DFT results

[r2SCAN+rVV10] a single Cu adatom on Ta(110) with W in a quarter of its top layer (remark: the added element's arrangement is assumed): distance to the nearest W atom (at its lowest site) = 2.50 Å, height above the clean surface's outermost atom (at its lowest site) = 1.82 Å, Bader charge (at its lowest site) = -0.40 e, magnitude of its Hirshfeld spin moment (at its lowest site) = 0.00 μB
[rev-vdW-DF2] one Mn adatom on a bare (001)-oriented surface of the tetragonal W2N polymorph with the β-Mo2N crystal structure (remark: the adatom is metastable, as it's lower once it enters or rearranges the surface; the surface is metastable, as it has a lower form): distance to the nearest W atom (at its lowest site) = 2.64 Å, height above the clean surface's outermost atom (at its lowest site) = 1.33 Å, Bader charge (at its lowest site) = 0.11 e, magnitude of its Hirshfeld spin moment (at its lowest site) = 3.63 μB